- LiTaO2 (P63/mmc): r²SCAN highest mode slope 4.2 cm-1/GPa, highest mode Gruneisen parameter 1.01, least Gruneisen parameter of modes from 50 cm-1 0.66, bulk modulus 165 GPa
- GeNb3S6 (P6_3/mcm): r²SCAN highest mode slope 3.4 cm-1/GPa, highest mode Gruneisen parameter 0.56, least Gruneisen parameter of modes from 50 cm-1 0.08, bulk modulus 66 GPa
- ζ-Ti4N3: r²SCAN highest mode slope 3.5 cm-1/GPa, highest mode Gruneisen parameter 1.41, least Gruneisen parameter of modes from 50 cm-1 0.6, bulk modulus 241 GPa
- AgHg2AlSe4 (I-42m): r²SCAN+rVV10 highest mode slope 8.7 cm-1/GPa, highest mode Gruneisen parameter 1.43, least Gruneisen parameter of modes from 50 cm-1 -0.3, bulk modulus 57 GPa
- Sn7La3 (Cmmm): r²SCAN highest mode slope 3.9 cm-1/GPa, highest mode Gruneisen parameter 1.40, least Gruneisen parameter of modes from 50 cm-1 0.3, bulk modulus 53 GPa
- Ir2BaB2 (I4/mmm): r²SCAN highest mode slope 4.1 cm-1/GPa, highest mode Gruneisen parameter 0.69, least Gruneisen parameter of modes from 50 cm-1 0.69, bulk modulus 98 GPa
- Al8Cu4Dy (I4/mmm): r²SCAN highest mode slope 5.9 cm-1/GPa, highest mode Gruneisen parameter 1.74, least Gruneisen parameter of modes from 50 cm-1 1.33, bulk modulus 114 GPa
- matlockite-type lead bromofluoride: r²SCAN highest mode slope 0.1 cm-1/GPa, highest mode Gruneisen parameter 0.02, least Gruneisen parameter of modes from 50 cm-1 0.02, bulk modulus 33 GPa